DFT results

formula, space group, method, remark, ΔH_f [eV atom⁻¹]
chalcopyrite magnesium silicon diphosphide, #122, PET-OMAD-S (machine-learned potential), -, -0.4
BaZnOS, P3m1, HSE, -, -1.9
MoLaGeN, #129, PET-OMat-S (machine-learned potential), -, -0.7
intermetallic MgYCuZn, #216, optB88-vdW, doubtful: it includes the strain energy of another functional's geometry, -0.3